Simulation summary

Y5Ni2Au2 (Cmce, no. 64); DFT-r2SCAN; atomic volume: 23.2 Å^3/atom
PdCrTe6 (P-1); r²SCAN+rVV10; atomic volume: 27.0 Å^3/atom
Tm2ReB6 (Pbam, no. 55); DFT-r2SCAN; atomic volume: 10.5 Å^3/atom
ZnCl6 (P-1, no. 2); r²SCAN+rVV10; atomic volume: 23.6 Å^3/atom
HfRuAl (Cmcm, no. 63); DFT-r2SCAN; atomic volume: 16.8 Å^3/atom
Na2CaPuSe4 (P2/m); r²SCAN+rVV10; atomic volume: 25.7 Å^3/atom
Ca3Pd3Ga8 (Immm, no. 71); DFT-r2SCAN; atomic volume: 18.6 Å^3/atom
Ba2Hg3Sb2 (C2/m, no. 12); r²SCAN+rVV10; atomic volume: 31.4 Å^3/atom
CaPtGe2 (Cmcm, no. 63); DFT-r2SCAN; atomic volume: 20.4 Å^3/atom
CeRuGeH2 (Cmcm, no. 63); DFT-r2SCAN; atomic volume: 12.9 Å^3/atom
LaCuAl11 (C2/m, no. 12); DFT-r2SCAN; atomic volume: 17.2 Å^3/atom
ZrNbCu (P4/nmm, no. 129); DFT-r2SCAN; atomic volume: 17.5 Å^3/atom
Pb2NiWO6 (lead nickel tungstate) (Fm-3m, no. 225); r²SCAN+U; atomic volume: 12.6 Å^3/atom
Y3ScP4 (Cmmm, no. 65); DFT-r2SCAN; atomic volume: 21.9 Å^3/atom
SrLa6Te8 (Fm-3m, no. 225); r²SCAN+rVV10; atomic volume: 35.9 Å^3/atom
C9H11N3O2 (Cc); r²SCAN+rVV10; atomic volume: 9.0 Å^3/atom